Relaxed structures from a DFT study of Cl on P's site in InAl3P4 (P-43m)

They can include metastable forms and reference structures, such as a clean host or a free molecule. Learned potentials proposed many of the starting structures, and made any amorphous part.

A periodic cell (Al18ClIn6P23, charge +2), relaxed in r2SCAN with forces of up to 0.10 eV/Å left:
48
Lattice="-5.5794 -5.5794 5.5794 -5.5794 5.5794 5.5794 -5.5794 0 -11.1589" pbc="T T T"
P -7.052 -1.467 -9.658
P -7.042 1.425 -7.018
Al -8.23 -2.654 -5.72
Al -8.372 2.778 -5.564
In -5.566 0.002 -5.547
Cl -9.703 -4.094 -4.128
P -7.036 -1.469 -4.098
P -9.7 1.45 -4.126
Al -8.363 0.02 -2.792
Al -2.796 -0.003 -2.794
Al -11.138 2.777 -2.798
Al -5.571 2.785 -2.773
Al -11.3 -2.653 -2.657
P -7.032 -4.094 -1.463
P -15.236 -1.465 -1.472
P -9.673 -1.47 -1.47
P -4.12 -1.451 -1.456
P -12.595 1.426 -1.466
P -7.034 1.459 -1.458
P -9.723 4.116 -1.439
Al -8.372 -2.801 0.024
In -11.113 0.006 0.004
In -5.59 -0.009 -0.012
Al -8.343 2.788 0.011
P -12.587 -1.463 1.424
P -4.141 1.453 1.447
P -9.704 -4.121 1.47
P -7.036 -1.459 1.451
P -9.675 1.452 1.452
P -7.029 4.14 1.457
Al -5.574 -2.791 2.758
Al -8.353 -0.004 2.792
Al -2.821 0.019 2.781
Al -11.118 2.778 2.78
Al -5.584 2.789 2.773
Al -13.79 -0.146 2.938
P -7.05 -4.079 4.111
P -9.699 -1.449 4.115
P -4.155 -1.445 4.119
P -7.036 1.473 4.115
In -5.766 5.398 5.394
Al -8.406 -2.789 5.584
In -11.156 -0.009 5.569
In -5.588 0.039 5.569
Al -8.379 2.786 5.568
P -7.042 -1.443 7.001
P -9.709 1.459 7.017
Al -8.377 0.019 8.337

A periodic cell (Al18ClIn6P23), relaxed in r2SCAN:
48
Lattice="-5.5794 -5.5794 5.5794 -5.5794 5.5794 5.5794 -5.5794 0 -11.1589" pbc="T T T"
P -6.92 1.421 -7.085
P -9.676 4.053 -7.045
Al -8.222 -2.436 -5.766
In -5.424 0.032 -5.559
Al -8.31 2.716 -5.631
In -10.651 5.342 -5.074
Cl -9.86 -3.137 -4.288
P -6.971 -1.345 -4.122
P -9.704 1.462 -4.121
Al -5.627 -2.81 -2.785
Al -8.357 0.053 -2.767
Al -5.511 2.726 -2.755
Al -2.657 -0.011 -2.657
Al -11.229 2.718 -2.743
Al -11.337 -2.443 -2.629
P -7.214 -4.216 -1.637
P -4.134 -1.482 -1.456
P -9.691 -1.363 -1.377
P -12.719 1.428 -1.385
P -7 1.438 -1.402
P -9.732 3.983 -1.396
Al -8.356 -2.831 -0.025
In -5.55 -0.046 0.041
In -11.202 0.029 0.091
Al -8.353 2.745 0.061
P -12.544 -1.6 1.442
P -4.106 1.48 1.426
P -9.574 -4.151 1.53
P -7.037 -1.504 1.464
P -9.716 1.446 1.509
P -7.024 4.122 1.467
Al -14.173 -0.295 2.564
Al -2.739 0.043 2.688
Al -5.607 -2.837 2.846
Al -8.373 -0.039 2.789
Al -5.574 2.781 2.781
P -4.133 -1.323 4.006
P -9.668 -1.487 4.138
P -7.051 1.452 4.094
P -6.808 -4.251 4.361
In -11.244 -0.016 5.479
Al -8.296 -2.819 5.576
In -5.581 0.041 5.563
Al -8.392 2.763 5.567
P -7.128 -1.31 7.034
P -9.807 1.457 6.985
P -7.053 4.05 7.044
Al -8.517 0.044 8.367

A periodic cell (Al18ClIn6P23, charge +1, atomic moments summing to 0.2 μB), relaxed in r2SCAN with forces of up to 0.12 eV/Å left:
48
Lattice="-5.5794 -5.5794 5.5794 -5.5794 5.5794 5.5794 -5.5794 0 -11.1589" pbc="T T T"
P -7.052 -1.462 -9.672
P -7.066 1.423 -7.001
Al -8.222 -2.658 -5.719
In -5.563 -0.006 -5.569
Al -8.377 2.785 -5.565
Cl -9.566 -4.166 -4.189
P -7.03 -1.454 -4.11
P -9.712 1.45 -4.122
Al -8.37 0.018 -2.799
Al -2.795 0.004 -2.799
Al -11.144 2.795 -2.793
Al -5.57 2.781 -2.78
Al -11.446 -2.514 -2.536
P -7.034 -4.112 -1.463
P -15.246 -1.472 -1.479
P -9.68 -1.455 -1.463
P -4.119 -1.445 -1.458
P -12.586 1.442 -1.472
P -7.037 1.458 -1.458
P -9.702 4.128 -1.459
Al -8.371 -2.8 0.011
In -11.129 0.003 0.002
In -5.585 0 -0.009
Al -8.35 2.793 0.004
P -12.586 -1.471 1.429
P -7.045 -1.446 1.448
P -4.132 1.45 1.449
P -9.704 -4.12 1.453
P -9.695 1.469 1.453
P -7.029 4.142 1.453
Al -5.592 -2.781 2.765
Al -8.365 0.015 2.787
Al -2.812 0.001 2.788
Al -11.136 2.787 2.788
Al -5.588 2.787 2.772
Al -13.806 -0.124 2.884
P -7.047 -4.094 4.119
P -4.147 -1.456 4.117
P -9.7 -1.447 4.112
P -7.032 1.467 4.123
In -5.755 5.384 5.392
Al -8.403 -2.789 5.577
In -11.147 -0.001 5.575
In -5.582 0.013 5.569
Al -8.378 2.79 5.568
P -7.082 -1.413 6.996
P -9.719 1.474 7.029
Al -8.385 0.025 8.354

A periodic cell (Al18ClIn6P23, charge +1, atomic moments summing to 0.2 μB), relaxed in r2SCAN with forces of up to 0.13 eV/Å left:
48
Lattice="-5.5794 -5.5794 5.5794 -5.5794 5.5794 5.5794 -5.5794 0 -11.1589" pbc="T T T"
P -7.054 1.43 -6.983
P -9.678 4.101 -7.039
Al -7.878 -2.32 -6.09
In -11.155 0.007 -5.571
Al -8.376 2.778 -5.554
In -5.578 -0.024 -5.537
P -7.047 -1.478 -4.077
P -9.698 1.447 -4.117
P -12.641 4.089 -4.087
Cl -9.825 -4.244 -3.893
Al -8.377 0.003 -2.785
Al -2.816 -0.006 -2.802
Al -11.154 2.767 -2.778
Al -5.581 2.785 -2.768
Al -11.284 -2.723 -2.666
P -9.694 -1.492 -1.472
P -4.127 -1.47 -1.458
P -12.569 1.363 -1.503
P -7.032 1.442 -1.451
P -7.042 -4.122 -1.449
P -9.718 4.085 -1.413
Al -8.37 -2.796 0.016
In -11.133 -0.03 0.01
In -5.575 -0.012 -0.002
Al -8.352 2.761 0.02
P -7.031 -1.467 1.45
P -4.12 1.45 1.444
P -9.712 -4.109 1.46
P -12.619 -1.456 1.455
P -9.693 1.43 1.461
P -7.04 4.119 1.466
Al -5.581 -2.813 2.756
Al -8.352 -0.012 2.794
Al -2.801 0.002 2.799
Al -11.14 2.76 2.785
Al -5.584 2.764 2.776
Al -13.857 -0.134 2.945
P -7.049 -4.113 4.109
P -9.696 -1.455 4.12
P -4.187 -1.428 4.072
P -7.032 1.45 4.131
In -5.775 5.375 5.41
Al -8.392 -2.802 5.574
In -11.167 -0.031 5.574
Al -8.388 2.764 5.572
P -7.032 -1.477 7.004
P -9.713 1.425 7.023
Al -8.374 -0.03 8.34

A periodic cell (Al18ClIn6P23), relaxed in r2SCAN with forces of up to 0.11 eV/Å left:
48
Lattice="-5.5794 -5.5794 5.5794 -5.5794 5.5794 5.5794 -5.5794 0 -11.1589" pbc="T T T"
P -7.091 -1.46 -9.629
P -7.159 1.439 -6.973
P -9.765 -1.535 -6.92
Al -8.032 -2.653 -5.754
In -5.508 0.1 -5.63
Al -8.44 2.838 -5.558
In -11.22 -0.024 -5.482
In -11.371 -5.087 -5.055
Cl -8.69 -4.254 -4.22
P -6.891 -1.398 -4.146
P -9.681 1.428 -4.116
Al -11.426 -3.035 -3.021
Al -11.099 2.809 -2.852
Al -8.368 -0.073 -2.818
Al -2.76 -0.039 -2.762
Al -5.515 2.688 -2.781
Al -14.039 0.022 -2.668
P -9.738 -1.674 -1.66
P -12.47 1.427 -1.528
P -7.038 1.399 -1.461
P -9.644 4.162 -1.499
P -6.902 -4.135 -1.392
P -4.108 -1.462 -1.421
P -15.429 -1.236 -1.181
Al -8.354 -2.808 -0.051
In -11.055 -0.123 -0.107
Al -8.335 2.777 -0.007
In -5.568 0.01 0.054
P -9.612 -4.147 1.449
P -12.465 -1.583 1.412
P -9.68 1.403 1.404
P -7.047 -1.467 1.453
P -7.014 4.093 1.489
P -4.155 1.482 1.553
Al -5.643 -2.823 2.835
Al -8.358 -0.011 2.799
Al -11.082 2.768 2.774
Al -13.554 -0.203 2.93
Al -2.88 -0.058 2.88
Al -5.564 2.873 2.95
P -9.737 -1.455 4.122
P -7.109 -4.118 4.155
P -7.042 1.439 4.171
Al -8.441 -2.773 5.592
Al -8.366 2.784 5.625
In -11.093 -0.023 5.68
P -7.198 -1.408 7.081
P -9.709 1.483 7.109

A periodic cell (Al18ClIn6P23, charge +1, atomic moments summing to 0.2 μB), relaxed in r2SCAN with forces of up to 0.11 eV/Å left:
48
Lattice="-5.5794 -5.5794 5.5794 -5.5794 5.5794 5.5794 -5.5794 0 -11.1589" pbc="T T T"
P -7.051 -1.463 -9.653
P -7.046 1.446 -6.993
Al -8.187 -2.606 -5.741
In -11.156 0.014 -5.573
In -5.557 0.006 -5.551
Al -8.366 2.801 -5.548
Cl -9.639 -4.122 -4.068
P -7.018 -1.448 -4.09
P -9.697 1.454 -4.113
Al -8.363 0.023 -2.781
Al -2.787 0.017 -2.784
Al -11.13 2.803 -2.781
Al -11.335 -2.605 -2.609
P -7.036 -4.115 -1.453
P -15.236 -1.465 -1.467
P -12.575 1.448 -1.46
P -7.028 1.469 -1.45
P -9.676 -1.454 -1.447
P -4.11 -1.437 -1.446
P -9.696 4.125 -1.427
Al -8.351 -2.786 0.025
In -11.121 0.007 0.018
In -5.577 0.009 -0.001
Al -8.341 2.788 0.026
P -9.692 -4.105 1.461
P -12.583 -1.455 1.452
P -7.026 -1.436 1.465
P -9.69 1.469 1.474
P -4.126 1.461 1.457
P -7.025 4.151 1.465
Al -11.136 -2.787 2.813
Al -5.579 -2.78 2.78
Al -8.35 0.021 2.806
Al -2.798 0.021 2.798
Al -11.13 2.787 2.81
Al -5.581 2.797 2.783
Al -13.829 -0.112 2.9
P -7.032 -4.094 4.135
P -9.688 -1.435 4.131
P -4.138 -1.434 4.114
P -7.018 1.475 4.14
In -5.762 5.374 5.399
Al -8.388 -2.783 5.589
In -11.142 0.009 5.589
Al -8.373 2.795 5.581
P -7.055 -1.429 7.022
P -9.704 1.47 7.044
Al -8.367 0.024 8.368

A periodic cell (Al36ClIn12P47, charge +2), relaxed in r2SCAN:
96
Lattice="5.5794 11.1589 5.5794 5.5794 5.5794 -11.1589 -5.5794 11.1589 -5.5794" pbc="T T T"
P 1.425 15.273 -12.591
Al 2.798 13.936 -11.138
In 0.003 16.752 -11.113
Al 2.781 19.519 -11.127
P 4.119 9.723 -9.738
P 1.451 12.61 -9.7
P -1.461 15.278 -9.703
P 4.127 15.285 -9.704
P 1.46 18.195 -9.678
P 4.122 20.863 -9.706
Al 2.781 11.168 -8.361
Al 0.012 13.958 -8.377
Al 5.578 13.955 -8.361
Al 2.796 16.73 -8.36
Al 5.57 19.523 -8.37
Al 2.783 22.306 -8.369
Al 5.59 25.07 -8.37
Al 5.423 8.523 -8.222
P 4.112 7.011 -7.027
P 1.456 9.699 -7.04
P 7.05 9.699 -7.034
P -1.447 12.59 -7.047
P 4.119 12.619 -7.041
P 1.453 15.28 -7.032
P 7.035 15.291 -7.031
P 4.115 18.198 -7.039
P 1.453 20.86 -7.03
P 7.021 20.865 -7.037
P 4.114 23.774 -7.045
Al -2.642 14.103 -5.735
Al 2.781 8.379 -5.567
In 0.047 11.173 -5.576
In 5.564 11.176 -5.569
Al 8.347 13.934 -5.585
Al 2.797 13.956 -5.58
In 5.567 16.744 -5.584
In 0.011 16.756 -5.595
Al 2.786 19.526 -5.582
Al 8.327 19.534 -5.572
In 5.57 22.323 -5.583
P -1.432 9.694 -4.154
P 1.458 7.03 -4.128
P 4.127 9.7 -4.127
Cl -4.112 12.64 -4.113
P 1.481 12.616 -4.119
P 7.037 12.611 -4.12
P -1.454 15.279 -4.109
P 4.13 15.282 -4.127
P 9.693 15.27 -4.088
P 1.459 18.191 -4.12
P 7.022 18.2 -4.12
P 4.123 20.861 -4.129
Al 2.797 5.588 -2.798
Al 0.021 8.356 -2.781
Al 5.578 8.376 -2.782
Al 2.799 11.15 -2.784
Al 0.032 13.939 -2.799
Al 5.576 13.947 -2.792
Al 2.79 16.727 -2.796
Al 8.331 16.743 -2.792
Al -0.006 19.515 -2.811
Al 5.568 19.532 -2.787
Al 2.787 22.322 -2.827
Al -2.623 10.983 -2.623
P 1.422 4.143 -1.46
P -1.468 7.046 -1.467
P 4.118 7.039 -1.461
P 1.457 9.704 -1.453
P -1.465 12.637 -1.464
P 4.12 12.619 -1.463
P 1.454 15.283 -1.457
P 7.03 15.281 -1.456
P -1.461 18.202 -1.46
P 4.113 18.195 -1.464
P 1.492 20.849 -1.465
In 0.005 5.638 0.006
Al 2.799 8.375 -0.001
In 0.012 11.151 0.01
In 5.576 11.164 -0.013
Al 2.787 13.943 -0.008
Al 8.371 13.952 -0.01
In -0.008 16.732 -0.008
In 5.575 16.743 -0.009
Al 2.787 19.491 0.012
P 7.038 12.62 1.444
P 4.121 15.285 1.441
P 1.465 7.058 1.465
P 4.128 9.713 1.455
P 1.453 12.62 1.454
P 1.458 18.174 1.459
Al 5.586 13.955 2.748
Al 2.783 5.6 2.783
Al 2.773 11.154 2.773
Al 2.793 16.721 2.794
P 4.103 12.668 4.104
In 5.372 10.967 5.373

A periodic cell (Al36ClIn12P47), relaxed in r2SCAN:
96
Lattice="5.5794 11.1589 5.5794 5.5794 5.5794 -11.1589 -5.5794 11.1589 -5.5794" pbc="T T T"
P 1.417 15.196 -12.568
Al 2.863 8.312 -11.172
In 0.03 16.755 -11.177
Al 2.783 19.495 -11.207
In 0.038 11.12 -11.146
Al 2.795 13.944 -11.127
P 4.016 9.843 -9.726
P 1.408 12.656 -9.686
P -1.454 15.314 -9.728
P 4.133 15.313 -9.714
P 1.462 18.208 -9.704
P 4.128 20.823 -9.734
Al 2.807 5.578 -8.379
Al -2.798 11.157 -8.355
Al -0.027 13.992 -8.363
Al 5.595 14.001 -8.362
Al 2.798 16.75 -8.369
Al 5.602 19.516 -8.378
Al 2.794 22.274 -8.376
Al 2.718 11.241 -8.347
Al 5.536 25.04 -8.327
Al 5.392 8.729 -8.218
P 4.16 7.075 -7.07
P 1.433 9.736 -7.036
P 7.04 9.811 -6.967
P -1.492 12.654 -7.001
P 4.114 12.664 -7.041
P 1.451 15.307 -7.035
P 7.062 15.307 -7.018
P 4.129 18.207 -7.032
P 7.072 20.825 -7.028
P 1.457 20.856 -7.022
P 4.113 23.698 -7.007
Al -2.64 14.308 -5.768
Al 2.796 8.413 -5.606
In -0.018 11.176 -5.552
Al 2.784 13.972 -5.574
Al 8.387 13.97 -5.565
In 0.058 16.836 -5.599
In 5.592 16.754 -5.569
Al 2.815 19.544 -5.563
Al 2.801 25.088 -5.575
In 0.015 5.541 -5.544
In 5.561 11.256 -5.523
In -5.054 10.944 -5.056
Cl -4.282 13.631 -4.284
P 1.474 7.077 -4.172
P -1.408 9.617 -4.164
P 4.126 9.728 -4.13
P 1.456 12.628 -4.12
P 7.066 12.64 -4.086
P 4.14 15.277 -4.125
P 9.705 15.251 -4.082
P -1.387 15.391 -4.122
P 1.496 18.219 -4.095
P 7.06 18.204 -4.115
P 4.144 20.868 -4.096
Al -3.017 10.907 -3.019
Al 2.814 5.661 -2.864
Al 0.033 8.365 -2.786
Al 5.586 8.392 -2.797
Al 2.79 11.17 -2.784
Al -0.047 13.917 -2.799
Al 5.597 13.964 -2.766
Al 2.785 16.694 -2.788
Al 0.016 19.549 -2.774
Al 5.586 19.509 -2.779
Al -0.012 2.732 -2.718
P 1.435 4.264 -1.566
P -1.635 12.546 -1.638
P -1.466 7.06 -1.468
P 4.118 7.084 -1.466
P 4.127 12.627 -1.452
P 1.427 15.244 -1.453
P 4.153 18.119 -1.469
P 1.5 20.83 -1.456
P 1.448 9.733 -1.448
P 7.065 15.289 -1.437
P -1.441 18.219 -1.443
In -0.068 11.22 -0.069
In 0.002 5.643 0
Al 2.798 8.421 0.014
In 5.592 11.174 0.009
Al 2.782 13.937 0.021
In 0.005 16.736 0.003
Al 2.834 19.46 -0.045
P 1.463 7.08 1.462
P 4.143 9.729 1.479
P 1.475 12.581 1.473
P 7.045 12.624 1.478
P 4.133 15.246 1.49
P 1.462 18.188 1.461
Al 2.798 5.641 2.796
Al 2.795 16.724 2.793
Al 2.897 11.203 2.895
P 4.351 12.487 4.35

A periodic cell (Al36ClIn12P47, charge +1, atomic moments summing to 0.2 μB), relaxed in r2SCAN:
96
Lattice="5.5794 11.1589 5.5794 5.5794 5.5794 -11.1589 -5.5794 11.1589 -5.5794" pbc="T T T"
Cl 1.341 18.085 -15.06
Al 2.869 16.608 -13.8
P 1.426 15.252 -12.57
P 4.106 18.205 -12.619
P 4.113 23.776 -12.615
In 0.003 11.169 -11.152
In 5.579 16.726 -11.153
In 5.573 11.19 -11.147
Al 2.806 13.925 -11.138
In -0.014 16.729 -11.113
Al 2.782 19.518 -11.129
P 4.132 9.693 -9.71
P 1.471 12.61 -9.699
P 7.04 12.62 -9.693
P -1.47 15.267 -9.699
P 4.127 15.281 -9.699
P 1.455 18.187 -9.685
P 7.029 18.197 -9.706
P 4.126 20.856 -9.7
P 7.034 23.753 -9.698
Al -0.011 8.371 -8.362
Al 2.789 11.155 -8.359
Al 8.357 11.16 -8.366
Al 5.578 13.946 -8.362
Al 0.004 13.953 -8.362
Al 2.79 16.721 -8.36
Al 8.347 16.725 -8.382
Al 5.577 19.523 -8.361
Al 2.785 22.299 -8.364
Al 5.587 25.071 -8.361
Al 5.456 8.441 -8.227
P -1.417 12.539 -7.092
P 9.682 18.23 -7.052
P 4.091 7.004 -6.998
P 1.456 9.698 -7.036
P 7.036 9.687 -7.027
P 4.12 12.615 -7.037
P 1.463 15.277 -7.025
P 7.03 15.283 -7.024
P 4.114 18.192 -7.045
P 1.451 20.855 -7.031
P 7.032 20.861 -7.026
P 4.115 23.766 -7.043
Al -2.288 14.445 -6.108
In 10.968 16.559 -5.755
In 0.002 5.589 -5.576
Al 2.773 8.379 -5.561
In 0.026 11.159 -5.569
In 5.56 11.163 -5.572
Al 8.341 13.922 -5.576
Al 2.795 13.95 -5.577
In -0.006 16.736 -5.586
In 5.564 16.742 -5.58
Al 2.789 19.521 -5.585
Al 8.342 19.526 -5.562
Al 2.794 25.107 -5.59
P 1.458 7.042 -4.122
P -1.463 9.709 -4.128
P 4.128 9.696 -4.121
P 1.467 12.611 -4.118
P 7.028 12.6 -4.11
P -1.463 15.277 -4.084
P 4.127 15.28 -4.122
P 9.681 15.257 -4.086
P 1.466 18.194 -4.121
P 7.024 18.191 -4.113
P 4.128 20.85 -4.14
Al 2.797 5.579 -2.783
Al 0.007 8.361 -2.78
Al 5.574 8.366 -2.777
Al 2.79 11.144 -2.788
Al 0.012 13.938 -2.797
Al 5.569 13.942 -2.785
Al 2.786 16.729 -2.79
Al 8.336 16.735 -2.778
Al -0.006 19.508 -2.806
Al 2.791 22.301 -2.829
P 1.38 4.168 -1.501
P -1.466 7.037 -1.466
P 4.115 7.048 -1.451
P 1.452 9.702 -1.45
P 4.112 12.607 -1.461
P 1.448 15.276 -1.458
P 7.023 15.276 -1.452
P 4.112 18.195 -1.456
P 1.481 20.847 -1.46
Al 2.793 8.372 0.003
In 5.577 11.16 -0.008
Al 2.785 13.943 -0.009
In -0.01 16.728 -0.008
Al 2.788 19.5 0.018
P 7.04 12.614 1.449
P 4.116 15.281 1.437
P 4.127 9.709 1.46
Al 5.576 13.949 2.749
Al 2.793 16.718 2.794

A periodic cell (Al36ClIn12P47), relaxed in r2SCAN:
96
Lattice="5.5794 11.1589 5.5794 5.5794 5.5794 -11.1589 -5.5794 11.1589 -5.5794" pbc="T T T"
P 1.458 15.319 -12.662
P 4.078 23.763 -12.627
Al 2.804 13.96 -11.193
In -0.014 16.768 -11.185
Al 2.732 19.511 -11.227
In 5.55 22.336 -11.158
In 5.568 11.144 -11.137
In 5.34 6.073 -10.653
P 4.008 9.741 -9.759
P 1.469 12.64 -9.753
P 4.062 20.858 -9.758
P 7.032 12.603 -9.701
P -1.451 15.279 -9.734
P 4.125 15.283 -9.716
P 1.449 18.194 -9.716
P 7.038 18.213 -9.667
P 7.013 23.79 -9.701
Al 5.298 8.119 -8.624
Al 8.334 11.107 -8.386
Al 2.753 11.181 -8.384
Al 5.567 13.938 -8.374
Al 0.061 13.987 -8.439
Al 2.794 16.744 -8.38
Al 5.516 19.542 -8.396
Al 2.753 22.316 -8.395
Al 8.326 22.32 -8.365
Al 5.541 25.12 -8.394
Al 8.359 16.734 -8.345
P 6.942 9.5 -7.252
P -1.342 12.603 -7.15
P 4.114 12.6 -7.051
P 6.927 20.905 -7.057
P 4.075 23.794 -7.055
P 4.001 6.982 -7.01
P 1.458 9.694 -7.044
P 1.466 15.308 -7.031
P 7.005 15.277 -7.035
P 4.088 18.214 -7.032
P 9.642 18.227 -7.042
P 1.438 20.868 -7.031
Al -2.446 14.107 -5.766
In 5.591 11.039 -5.706
Al 2.757 8.35 -5.558
In 0.033 11.158 -5.588
Al 2.799 13.949 -5.588
Al 8.329 13.926 -5.583
In 5.557 16.749 -5.587
In 0.09 16.846 -5.555
Al 2.781 19.562 -5.553
Al 8.271 19.566 -5.641
In 5.507 22.356 -5.561
Cl -3.121 12.467 -4.281
P 6.972 12.553 -4.183
P 1.472 6.969 -4.111
P -1.333 9.592 -4.143
P 4.125 9.687 -4.148
P 1.48 12.608 -4.124
P 4.099 15.297 -4.125
P 9.622 15.256 -4.11
P -1.347 15.352 -4.122
P 7.011 18.196 -4.125
P 4.084 20.894 -4.078
P 1.464 18.297 -4.029
Al 2.812 5.541 -2.78
Al 0.063 8.284 -2.766
Al 5.575 8.369 -2.797
Al 2.799 11.132 -2.794
Al 5.531 13.903 -2.822
Al 0.057 13.952 -2.781
Al 8.271 16.668 -2.763
Al 2.787 16.763 -2.772
Al 5.558 19.533 -2.789
Al 2.706 22.307 -2.711
Al -2.458 10.97 -2.647
Al 0 19.645 -2.648
P -1.457 7.015 -1.463
P 4.13 7.029 -1.458
P 4.091 12.602 -1.451
P 1.469 4.084 -1.416
P 1.481 9.672 -1.445
P -1.368 12.616 -1.4
P 6.931 15.242 -1.44
P 1.466 15.303 -1.43
P 4.08 18.246 -1.437
P 1.299 21.099 -1.204
Al 2.815 8.355 0.024
In 0.071 11.139 0.048
In 5.563 11.164 0.013
Al 2.785 13.95 0.02
Al 8.327 13.948 -0.002
In 5.517 16.751 0.008
Al 2.711 19.599 -0.002
P 4.122 9.71 1.484
P 7.021 12.616 1.476
P 4.103 15.287 1.487
Al 5.557 13.928 2.807

A periodic cell (Al18ClIn6P23, charge +2), relaxed in HSE06:
48
Lattice="-5.5794 -5.5794 5.5794 -5.5794 5.5794 5.5794 -5.5794 0 -11.1589" pbc="T T T"
P -7.049 -1.467 -9.668
P -7.042 1.431 -7.017
Al -8.221 -2.641 -5.729
In -5.564 0.006 -5.554
Al -8.377 2.781 -5.563
Cl -9.694 -4.086 -4.118
P -7.032 -1.461 -4.105
P -9.703 1.45 -4.127
Al -8.366 0.02 -2.793
Al -2.801 -0.003 -2.802
Al -11.137 2.781 -2.8
Al -5.567 2.782 -2.772
Al -11.309 -2.64 -2.649
P -7.028 -4.105 -1.457
P -15.246 -1.467 -1.473
P -9.678 -1.465 -1.463
P -4.12 -1.452 -1.459
P -12.594 1.433 -1.465
P -7.034 1.456 -1.458
P -9.719 4.116 -1.438
Al -8.369 -2.8 0.022
In -11.12 0.009 0.006
In -5.586 -0.009 -0.013
Al -8.346 2.781 0.013
P -12.587 -1.465 1.427
P -7.035 -1.452 1.448
P -4.137 1.451 1.444
P -9.706 -4.121 1.462
P -9.683 1.45 1.453
P -7.031 4.137 1.455
Al -5.58 -2.79 2.758
Al -8.356 -0.002 2.792
Al -2.813 0.022 2.776
Al -11.124 2.778 2.781
Al -5.587 2.78 2.768
Al -13.78 -0.156 2.945
P -7.05 -4.089 4.111
P -9.699 -1.448 4.119
P -4.148 -1.444 4.11
P -7.031 1.464 4.123
In -5.772 5.39 5.385
Al -8.401 -2.789 5.583
In -11.149 -0.011 5.578
In -5.581 0.026 5.571
Al -8.383 2.781 5.566
P -7.047 -1.438 7.007
P -9.71 1.46 7.023
Al -8.381 0.023 8.346

A periodic cell (Al18ClIn6P23, charge +1, net moment 1 μB), relaxed in HSE06:
48
Lattice="-5.5794 -5.5794 5.5794 -5.5794 5.5794 5.5794 -5.5794 0 -11.1589" pbc="T T T"
P -7.054 1.425 -6.983
Al -7.88 -2.316 -6.097
In -11.158 0.008 -5.567
Al -8.372 2.78 -5.553
In -5.577 -0.023 -5.534
P -7.045 -1.483 -4.078
P -9.698 1.446 -4.126
P -12.641 4.089 -4.078
Cl -9.841 -4.252 -3.9
Al -8.374 0.005 -2.794
Al -2.811 -0.007 -2.799
Al -11.149 2.767 -2.779
Al -5.586 2.78 -2.77
Al -11.282 -2.714 -2.645
P -7.042 -4.123 -1.452
P -15.251 -1.479 -1.465
P -9.68 -1.481 -1.461
P -4.127 -1.468 -1.456
P -12.565 1.364 -1.504
P -7.036 1.438 -1.45
P -9.719 4.083 -1.405
Al -8.37 -2.804 0.021
In -11.133 -0.032 0.014
In -5.575 -0.011 -0.003
Al -8.348 2.76 0.024
P -7.034 -1.463 1.447
P -4.125 1.454 1.443
P -9.711 -4.114 1.465
P -12.621 -1.453 1.46
P -9.691 1.428 1.459
P -7.036 4.123 1.466
Al -5.584 -2.814 2.747
Al -8.356 -0.014 2.796
Al -2.809 0.004 2.797
Al -11.137 2.759 2.785
Al -5.585 2.767 2.778
Al -13.871 -0.129 2.941
P -7.047 -4.108 4.112
P -9.703 -1.458 4.118
P -4.196 -1.427 4.069
P -7.031 1.447 4.13
In -5.782 5.363 5.399
Al -8.396 -2.799 5.574
In -11.164 -0.025 5.575
Al -8.382 2.768 5.571
P -7.025 -1.488 7.008
P -9.707 1.427 7.019
Al -8.367 -0.028 8.334

A periodic cell (Al18ClIn6P23), relaxed in HSE06:
48
Lattice="-5.5794 -5.5794 5.5794 -5.5794 5.5794 5.5794 -5.5794 0 -11.1589" pbc="T T T"
P -6.92 1.417 -7.085
P -9.679 4.057 -7.048
Al -8.222 -2.435 -5.765
In -5.424 0.035 -5.559
Al -8.307 2.723 -5.635
In -10.649 5.325 -5.071
Cl -9.859 -3.136 -4.287
P -6.966 -1.345 -4.118
P -9.704 1.475 -4.121
Al -5.627 -2.816 -2.779
Al -8.36 0.055 -2.77
Al -5.509 2.726 -2.756
Al -11.231 2.726 -2.741
Al -11.339 -2.443 -2.632
Al -2.647 -0.002 -2.648
P -7.219 -4.224 -1.642
P -4.133 -1.478 -1.461
P -9.691 -1.364 -1.375
P -12.715 1.426 -1.383
P -6.999 1.438 -1.404
P -9.728 3.987 -1.397
Al -8.351 -2.836 -0.027
In -5.55 -0.045 0.037
In -11.2 0.03 0.093
Al -8.351 2.746 0.062
P -12.545 -1.597 1.446
P -4.107 1.485 1.421
P -9.569 -4.153 1.532
P -7.033 -1.506 1.462
P -9.711 1.445 1.513
P -7.024 4.128 1.467
Al -14.183 -0.291 2.554
Al -2.745 0.045 2.688
Al -8.37 -0.044 2.793
Al -5.578 2.781 2.78
Al -5.617 -2.848 2.851
P -4.142 -1.326 4.005
P -9.674 -1.484 4.146
P -7.05 1.45 4.098
P -6.79 -4.269 4.378
In -11.252 -0.008 5.476
Al -8.29 -2.829 5.563
In -5.579 0.042 5.567
Al -8.396 2.762 5.566
P -7.133 -1.312 7.026
P -9.813 1.456 6.982
P -7.056 4.053 7.04
Al -8.514 0.048 8.366

A periodic cell (Al18ClIn6P23, charge +1, net moment 1 μB), relaxed in HSE06:
48
Lattice="-5.5794 -5.5794 5.5794 -5.5794 5.5794 5.5794 -5.5794 0 -11.1589" pbc="T T T"
P -7.041 1.433 -7.041
Al -8.215 -2.616 -5.72
In -5.547 0.036 -5.567
Al -8.393 2.786 -5.599
P -7.007 -1.424 -4.116
P -9.711 1.458 -4.137
Cl -9.531 -3.863 -3.945
Al -8.373 0.031 -2.801
Al -2.777 -0.006 -2.784
Al -11.179 2.786 -2.823
Al -5.58 2.781 -2.788
Al -11.294 -2.616 -2.637
P -7.021 -4.123 -1.454
P -4.123 -1.461 -1.47
P -12.617 1.434 -1.463
P -7.038 1.454 -1.457
P -9.739 4.12 -1.463
P -9.68 -1.428 -1.433
Al -8.36 -2.797 0.016
In -11.137 0.032 0.019
In -5.579 -0.018 -0.019
Al -8.369 2.786 -0.008
P -12.607 -1.461 1.418
P -4.14 1.441 1.433
P -7.051 4.118 1.444
P -9.688 -4.113 1.464
P -7.03 -1.458 1.45
P -1.507 -1.491 1.458
P -9.687 1.461 1.462
Al -5.596 -2.822 2.773
Al -8.364 -0.014 2.789
Al -2.814 -0.005 2.756
Al -11.138 2.784 2.783
Al -5.598 2.773 2.761
Al -13.819 -0.129 2.911
P -7.026 -4.142 4.131
P -9.705 -1.465 4.114
P -4.158 -1.452 4.108
P -7.045 1.452 4.109
P -4.114 4.08 4.064
In -5.63 5.443 5.516
Al -8.383 -2.82 5.562
In -11.149 -0.029 5.588
In -5.589 0.02 5.563
Al -8.387 2.774 5.56
P -7.044 -1.45 6.999
P -9.714 1.441 7.023
Al -8.394 -0.009 8.344
